r2SCAN+U gives Tl2Mn2O7 [Fd-3m] a magnitude of the Mn spin magnetic moment with spin-orbit coupling of 2.70 μ_B and a total spin magnetization with SOC of 6.00 μB per formula unit.
r2SCAN gives monoclinic Ga2Cu4LaCa2 [C2/m] a V_zz(Ca) of -1.18 ×10²¹ V/m², an electric field gradient asymmetry η at the calcium nucleus of 0.96, a magnitude of the Ca quadrupole coupling constant of 1.16 MHz, a highest Ca NQR frequency of 0.224 MHz, a V_zz(La) of -10.9 ×10²¹ V/m² and an electric field gradient asymmetry η at the lanthanum nucleus of 0.60.